{"formula": "gaseous Zn(OH)(iPr-amd)", "case": "name: (N,N'-diisopropylacetamidinato)(hydroxo)zinc", "xc": "binary-encounter-Bethe (BEB) theory on Hartree-Fock orbitals with an ωB97M-V threshold", "remark": "not checked against measurements", "electron-impact ionization rate coefficient (Maxwellian electrons, kT = 2 eV) [m³/s]": 6.7e-16, "electron-impact ionization rate coefficient (Maxwellian electrons, kT = 3 eV) [m³/s]": 4.8e-15, "electron-impact ionization rate coefficient (Maxwellian electrons, kT = 5 eV) [m³/s]": 3.1e-14, "electron-impact ionization rate coefficient (Maxwellian electrons, kT = 10 eV) [m³/s]": 1.7e-13}
{"formula": "gaseous SiH2(SH)", "case": "name: dihydrido(sulfanyl)silicon", "xc": "binary-encounter-Bethe (BEB) theory on Hartree-Fock orbitals with an ωB97M-V threshold", "remark": "not checked against measurements", "electron-impact ionization rate coefficient (Maxwellian electrons, kT = 2 eV) [m³/s]": 4.5e-16, "electron-impact ionization rate coefficient (Maxwellian electrons, kT = 3 eV) [m³/s]": 2.9e-15, "electron-impact ionization rate coefficient (Maxwellian electrons, kT = 5 eV) [m³/s]": 1.6e-14, "electron-impact ionization rate coefficient (Maxwellian electrons, kT = 10 eV) [m³/s]": 7e-14}
{"formula": "gaseous SiMe2Et", "case": "name: ethyldimethylsilicon", "xc": "binary-encounter-Bethe (BEB) theory on Hartree-Fock orbitals with an ωB97M-V threshold", "remark": "not checked against measurements", "electron-impact ionization rate coefficient (Maxwellian electrons, kT = 2 eV) [m³/s]": 7.7e-16, "electron-impact ionization rate coefficient (Maxwellian electrons, kT = 3 eV) [m³/s]": 4.3e-15, "electron-impact ionization rate coefficient (Maxwellian electrons, kT = 5 eV) [m³/s]": 2.3e-14, "electron-impact ionization rate coefficient (Maxwellian electrons, kT = 10 eV) [m³/s]": 1.1e-13}
{"formula": "gaseous CF2Br2", "case": "name: dibromodifluoromethane", "xc": "binary-encounter-Bethe (BEB) theory on Hartree-Fock orbitals with an ωB97M-V threshold", "remark": "not checked against measurements", "electron-impact ionization rate coefficient (Maxwellian electrons, kT = 2 eV) [m³/s]": 1.7e-16, "electron-impact ionization rate coefficient (Maxwellian electrons, kT = 3 eV) [m³/s]": 1.7e-15, "electron-impact ionization rate coefficient (Maxwellian electrons, kT = 5 eV) [m³/s]": 1.2e-14, "electron-impact ionization rate coefficient (Maxwellian electrons, kT = 10 eV) [m³/s]": 6.6e-14}
{"formula": "gaseous SiH2(OiPr)", "case": "name: dihydrido(isopropoxo)silicon", "xc": "binary-encounter-Bethe (BEB) theory on Hartree-Fock orbitals with an ωB97M-V threshold", "remark": "not checked against measurements", "electron-impact ionization rate coefficient (Maxwellian electrons, kT = 2 eV) [m³/s]": 4.4e-16, "electron-impact ionization rate coefficient (Maxwellian electrons, kT = 3 eV) [m³/s]": 2.8e-15, "electron-impact ionization rate coefficient (Maxwellian electrons, kT = 5 eV) [m³/s]": 1.7e-14, "electron-impact ionization rate coefficient (Maxwellian electrons, kT = 10 eV) [m³/s]": 8.7e-14}
{"formula": "gaseous W(NtBu)2(NMe2)2", "case": "name: bis(tert-butylimido)bis(dimethylamido)tungsten (BTBMW)", "xc": "binary-encounter-Bethe (BEB) theory on Hartree-Fock orbitals with an ωB97M-V threshold", "remark": "not checked against measurements; Hartree-Fock's electronic state may differ from DFT's", "electron-impact ionization rate coefficient (Maxwellian electrons, kT = 2 eV) [m³/s]": 1.3e-15, "electron-impact ionization rate coefficient (Maxwellian electrons, kT = 3 eV) [m³/s]": 8.9e-15, "electron-impact ionization rate coefficient (Maxwellian electrons, kT = 5 eV) [m³/s]": 5.6e-14, "electron-impact ionization rate coefficient (Maxwellian electrons, kT = 10 eV) [m³/s]": 3e-13}
{"formula": "gaseous WBr3", "case": "name: tungsten tribromide", "xc": "binary-encounter-Bethe (BEB) theory on Hartree-Fock orbitals with an ωB97M-V threshold", "remark": "not checked against measurements; Hartree-Fock's electronic state may differ from DFT's", "electron-impact ionization rate coefficient (Maxwellian electrons, kT = 2 eV) [m³/s]": 6e-16, "electron-impact ionization rate coefficient (Maxwellian electrons, kT = 3 eV) [m³/s]": 4.4e-15, "electron-impact ionization rate coefficient (Maxwellian electrons, kT = 5 eV) [m³/s]": 2.7e-14, "electron-impact ionization rate coefficient (Maxwellian electrons, kT = 10 eV) [m³/s]": 1.3e-13}
{"formula": "gaseous ZnMe(CH2Ph)", "case": "name: (benzyl)(methyl)zinc", "xc": "binary-encounter-Bethe (BEB) theory on Hartree-Fock orbitals with an ωB97M-V threshold", "remark": "not checked against measurements", "electron-impact ionization rate coefficient (Maxwellian electrons, kT = 2 eV) [m³/s]": 9e-16, "electron-impact ionization rate coefficient (Maxwellian electrons, kT = 3 eV) [m³/s]": 5.8e-15, "electron-impact ionization rate coefficient (Maxwellian electrons, kT = 5 eV) [m³/s]": 3.2e-14, "electron-impact ionization rate coefficient (Maxwellian electrons, kT = 10 eV) [m³/s]": 1.5e-13}